At the GGA-PBEsol level, a neutral tin-site vacancy (site 1 of 2) in SnGeSiN₄ in Pm, monoclinic (28-atom cell) shows a cell spin magnetic moment of 4 μB and a maximum site-projected spin moment of 0.869 μB.